LDA (VWN) predicts that ZrSiC2 (R3m) (under biaxial strain of +3.6% in the (0001) plane) has a calculated Eg of 1.11 eV.
LDA gives defect chalcopyrite HgAl2Te4 (1 GPa) a calculated Eg of 1.09 eV.